First-principles data

Q: What does DFT-r2SCAN give for monoclinic K₃PmSm₂O₆ (space group C2/m, no. 12)?
A: The mean Bader basin volume (K) is 19.2 Å³, the mean Bader basin volume (Pm) is 16.5 Å³, the mean Bader basin volume (Sm) is 16.0 Å³ and the mean Bader basin volume (O) is 16.7 Å³.

Task: estimate the DFT-r2SCAN result for orthorhombic MoRh₂Ir (space group Cmcm, no. 63).
Answer: states at the Fermi level 0.73 per eV per atom

Task: estimate the DFT-r2SCAN result for orthorhombic La₃Pt₂Zn₂Ge₄ (space group Immm, no. 71).
Answer: states at the Fermi level per eV per atom of its element (La 5d) 0.58, states at the Fermi level per eV per atom of its element (La 4f) 0.071, states at the Fermi level per eV per atom of its element (Pt 5d) 0.22, states at the Fermi level per eV per atom of its element (Zn 3d) 0.007, states at the Fermi level per eV per atom of its element (Ge 4s) 0.010 and states at the Fermi level per eV per atom of its element (Ge 4p) 0.30

Task: estimate the DFT-r2SCAN result for tetragonal Y₅Co₂Bi (space group I4/mcm, no. 140).
Answer: bulk modulus 56 GPa

Q: What does DFT-r2SCAN give for HoTiSi (space group P4/nmm)?
A: The interband ε2 (0.5 eV) is 19, the interband ε2 (0.75 eV) is 19, the interband ε2 (1 eV) is 19, the interband ε2 (1.25 eV) is 24, the interband ε2 (1.5 eV) is 17 and the interband ε2 (2 eV) is 20.

Task: estimate the r2SCAN+U result for PbFe2V2O8F2 (space group C2/m).
Answer: nearest neighbours (V–O) 1.63 Å, nearest neighbours (Fe–F) 1.97 Å and nearest neighbours (Pb–O) 2.56 Å

Task: estimate the r2SCAN+rVV10 result for triclinic C₁₈H₁₅NO₃ (space group P-1, no. 2).
Answer: field gradient Vzz (N) -8.80 ×10²¹ V/m², field gradient's asymmetry (N) 0.04, quadrupole coupling size (N) 4.35 MHz and highest NQR line (N) 3.31 MHz

Task: estimate the r2SCAN+rVV10 result for orthorhombic Fr₃TlAs (space group Cmcm, no. 63).
Answer: wavelength (dip in reflectance) 580 nm and reflectance (dip in reflectance) 25 %